{"formula": "ScHf₂Rh₄Zn", "sg": "R3̄m", "case": "Hg(Zn) center, substitution level 1/4", "xc": "PET-OMAD-S (machine-learned potential)", "substitution energy [eV]": 0.65}
{"formula": "Sc4Rh2AuCu", "sg": "R-3m", "case": "Co substituting for Cu, 1 in 4", "xc": "HSE06", "substitution energy [eV]": 0.53}
{"formula": "Sn4S6SeTe", "sg": "R3m", "case": "neutral Te interstitial, 24-atom cell, from the pure elements", "xc": "SCAN+rVV10", "remark": "doubtful: it includes the strain energy of another functional's geometry", "formation enthalpy [eV]": 1.38}
{"formula": "SnGeSe2", "sg": "P21/c", "xc": "r2SCAN+rVV10", "formation enthalpy [eV atom⁻¹]": -0.34}
{"formula": "Sr₂CuNi₃Sb₄", "sg": "C222", "case": "Pt(Ni) center (5-fold site), substitution level 1/9", "xc": "MS1", "remark": "doubtful: it includes the strain energy of another functional's geometry", "substitution energy [eV]": -0.75}
{"formula": "CaThI6", "sg": "R-3", "case": "neutral Ca interstitial, 32-atom cell", "xc": "SCAN", "calculated largest eigenvalue gap in the neighborhood of the Fermi level [eV]": 3.040, "calculated HOMO-LUMO gap [eV]": 0.000}
{"formula": "ordered LaCd₀.₅Zn₀.₅AsO", "sg": "P4̄m2", "case": "neutral As(Zn) center, 32 atoms per supercell, pure elements as reference", "xc": "MACE-MPA-0+D3(BJ) (machine-learned potential)", "formation enthalpy [eV]": 1.63}
{"formula": "YCo₂P₂", "sg": "P4/nmm", "case": "Ru(Co) center (4-fold site), substitution level 1/16", "xc": "r²SCAN", "remark": "doubtful", "substitution energy [eV]": -0.23}
{"formula": "BaRuIrGe₂", "sg": "I4̄m2", "case": "(100) slab, d_slab = 17.1 Å", "xc": "BLYP", "electronic DOS in a window of about ±0.2 eV centered on the Fermi energy [states/eV per atom]": 0.482}
{"formula": "Ca₃Sb₂S₄Te₂", "sg": "R3̄m", "case": "As(S) center (next to 3 Ca and 3 Sb), substitution level 1/16", "xc": "BEEF-vdW", "substitution energy [eV]": 2.03}
{"formula": "HfTaNbC₃", "sg": "P4mm", "case": "Ti(Ta) center (site 2 of 2), substitution level 1/8", "xc": "GGA-PBEsol", "electronic DOS in a window of about ±0.4 eV centered on the Fermi energy [states/eV per atom]": 0.298}
{"formula": "ordered Hf₀.₅Ti₀.₅C", "sg": "P4/nmm", "case": "neutral V(C) center (next to 1 Hf and 5 Ti), 32 atoms per supercell, pure elements as reference", "xc": "PET-MAD-S 1.6 (machine-learned potential)", "formation enthalpy [eV]": 0.97}
{"formula": "Ag₂HgGeSSe₃", "sg": "Cm", "xc": "r2SCANh", "calculated largest eigenvalue gap in the neighborhood of the Fermi level [eV]": 0.726, "calculated HOMO-LUMO gap [eV]": 0.726}
{"formula": "Fe₂Ni₅", "sg": "R3̄m", "xc": "vdW-DF-C09", "electronic DOS in a window of about ±0.4 eV centered on the Fermi energy [states/eV per atom]": 1.275, "DOS spin polarization near EF [%]": -43.18, "highest spin moment of any atom [Bohr magnetons]": 2.367}
{"formula": "YNi3AuB", "sg": "P-31m", "case": "C substituting for B, 1 in 6", "xc": "r²SCAN", "electronic DOS in a window of about ±0.4 eV centered on the Fermi energy [states/eV per atom]": 0.444}
{"formula": "RuNbO4", "sg": "R-3m", "case": "neutral Nb-on-Ru antisite, 24-atom cell, from the pure elements", "xc": "GGA-PBEsol", "formation enthalpy [eV]": -4.76}
{"formula": "ZrAsS", "sg": "Immm", "case": "(100) slab, d_slab = 8.9 Å", "xc": "r²SCAN", "surface energy [J m⁻²]": 1.22}
{"formula": "Cu₈Ti₂Pt", "sg": "C2/m", "xc": "r²SCAN", "atomic volume [Å³ per atom]": 12.8}
{"formula": "Co₂HfSiGe", "sg": "Cmcm", "xc": "N12", "atomic volume [Å³ per atom]": 13.4}
{"formula": "Na₂Li₂ZrS₂O₂", "sg": "C2/m", "xc": "r²SCAN", "formation enthalpy [eV atom⁻¹]": -2.04}
{"formula": "La₂NiGaSi₂", "sg": "Imm2", "case": "(100) slab, d_slab = 4.1 Å", "xc": "GGA-PBEsol", "calculated energy gap [eV]": 0.00}
{"formula": "Cu₄As", "sg": "I4/m", "case": "(110) slab, d_slab = 8.2 Å", "xc": "GGA-PBEsol", "surface energy [J m⁻²]": 0.37}
{"formula": "Pd8Ni3Pt", "sg": "P1", "xc": "SevenNet-l3i5 (machine-learned potential)", "bulk modulus [GPa]": 162}
{"formula": "ScHf₃N₂", "sg": "P3̄m1", "case": "neutral Sc(Hf) center, supercell of 36 atoms", "xc": "vdW-DF2", "electronic DOS in a window of about ±0.4 eV centered on the Fermi energy [states/eV per atom]": 0.741}
{"formula": "HgTe", "sg": "F-43m", "case": "Sb substituting for Hg, 12.5% Sb", "xc": "r2SCAN-L", "calculated HOMO-LUMO gap [eV]": 0.000}
{"formula": "V₃Cr₅", "sg": "P4/mmm", "xc": "r2SCAN+rVV10", "electronic DOS in a window of about ±0.4 eV centered on the Fermi energy [states/eV per atom]": 0.690}
{"formula": "PdAu₂In", "sg": "I4̄m2", "xc": "GGA-PBEsol", "electronic DOS in a window of about ±0.2 eV centered on the Fermi energy [states/eV per atom]": 0.391, "average vF [10⁵ m/s]": 8.629, "polycrystalline shear modulus in the Voigt-Reuss-Hill approximation [GPa]": 27.34, "modulus of elasticity (Hill average) [GPa]": 77.47, "elastic modulus C11 [GPa]": 176.5, "elastic modulus C12 [GPa]": 143.9}
{"formula": "Pb3Sn3SeTe5", "sg": "P2/m", "case": "(110) surface, 7.7 Å film", "xc": "HSE06", "ionization potential (IP) [eV]": 5.03}
{"formula": "Zr₃WN₆", "sg": "Cmc2₁", "xc": "PET-OMat-S (machine-learned potential)", "atomic volume [Å³ per atom]": 12.6}
{"formula": "Y₂MnAsO₈", "sg": "I4̄m2", "case": "(100) slab, d_slab = 7.1 Å", "xc": "optPBE-vdW", "remark": "doubtful: it includes the strain energy of another functional's geometry", "surface energy [J m⁻²]": 0.69}
{"formula": "Rh₂WO₆", "sg": "P4₂/mnm", "case": "(001) slab, d_slab = 18.0 Å", "xc": "HSE06", "remark": "doubtful: this k-mesh is coarse for a metal", "ionization potential (IP) [eV]": 4.38}
{"formula": "Ga₆Se₅S", "case": "nanosheet", "xc": "r²SCAN", "remark": "doubtful", "ionization potential (IP) [eV]": 6.12}